Calculated properties

Crystal  Symmetry  System  Theory  Aggregate compressional wave velocity V_P [km/s]  Transverse acoustic velocity v_T in polycrystalline form [km/s]  Elastic Debye temperature θ_D [K]
triclinic ordered In0.25Al0.5Ga0.25As0.75Sb0.25  P1, No. 1  ordering with P1 symmetry, 58% of pairs unlike  PET-MAD-S 1.6 (machine-learned potential)  4.667  2.625  294.4